First-principles data

Compound & Symmetry & System & lab value & Theory & Remark & Result \\
\hline
ordered Cd$_{0.5}$Zn$_{0.5}$S & - & (11$\bar{2}$0)-oriented slab, thickness: approx. 8 Å, indexing: ordered cell & - & HSE06@PBE & - & computed band gap E$_{g}$ 3.21 eV \\
ordered In$_{0.5}$Al$_{0.5}$As$_{0.5}$Sb$_{0.5}$ & R3m & (11$\bar{2}$0) slab, t$_{film}$ = 6.6 Å & - & DFT (PBE) & - & computed band gap E$_{g}$ 0.38 eV \\
TlPbI$_{3}$ & Cmcm & (110) slab, t$_{film}$ = 4.4 Å & bulk TlPbI3 (Cmcm): band gap 2.3 eV (indirect) & HSE03 & - & computed band gap E$_{g}$ 2.16 eV \\
C & R$\bar{3}$ & (10$\bar{1}$1) slab, hydrogen-terminated film, 13.4 Å thick & - & WC & - & CBM depth below vacuum 0.96 eV \\
TaSiC2 & R3m & (11-20) surface, 9.6 Å film & - & DFT (PBE) & - & surface energy 1.79 J m-2 \\
zircon (ZrSiO$_{4}$) & - & - & formation enthalpy -2035.5 kJ/mol, or -3.5161 eV/atom (zircon, 298 K, drop solution calorimetry) & DFT (PBE) & doubtful: it includes the strain energy of another functional's geometry & E$_{form}$ -3.09 eV/atom \\
ordered K$_{1.5}$Na$_{0.5}$BaSnO$_{4}$ & P1 & - & - & LAK & doubtful: it includes the strain energy of another functional's geometry & mixing energy relative to K$_{2}$BaSnO$_{4}$ and Na$_{2}$BaSnO$_{4}$ in the C2/m structure 10.44 meV/atom \\
IrPt4 & I4/m & - & - & MACE-MPA-0 (machine-learned potential) & - & K$_{0}$ 271 GPa \\
Pt2Al3 & P-3m1 & neutral Al vacancy (11-fold site), 30-atom cell, Pt-rich & - & TPSS & doubtful: it includes the strain energy of another functional's geometry & formation enthalpy 1.21 eV \\
ZrHf2N4 & Pm & neutral F interstitial, 28-atom cell & - & vdW-DF & - & net magnetic moment of the simulation cell (spin only) 1 μB; max. atomic spin moment m$_{s}$ 0.513 μB \\
ZrSnTi$_{2}$Se$_{8}$ & - & nanosheet & - & DFT (PBEsol) & - & E$_{form}$ -0.94 eV/atom \\
NaMgBO$_{3}$ & C2/c & Li at the Na position, substituted fraction x = 1/6 & - & HSEsol & - & computed widest band gap in the vicinity of the Fermi level 5.597 eV; computed gap between the highest occupied and lowest unoccupied levels 5.597 eV \\
M'-type YTaO$_{4}$ & - & neutral Y-on-Ta antisite defect, supercell size: 24 atoms, reference: pure elements & - & DFT (PBEsol) & - & formation enthalpy 4.04 eV \\
CsO$_{3}$Cl & Pmn2$_{1}$ & (100) slab, t$_{film}$ = 13.1 Å & - & HSE06@PBE & - & computed band gap E$_{g}$ 6.55 eV \\
MoTaS$_{2}$Se$_{2}$ & P$\bar{6}$m2 & neutral Mo-on-Ta antisite defect, supercell size: 24 atoms, reference: pure elements & - & PBE+D3(BJ) & - & formation enthalpy 0.55 eV \\
hcp Y & P6$_{3}$/mmc & (10$\bar{1}$1) slab, t$_{film}$ = 8.2 Å & - & vdW-DF-C09 & - & electronic DOS in a window of about ±0.2 eV centered on the Fermi energy 2.106 states/eV per atom \\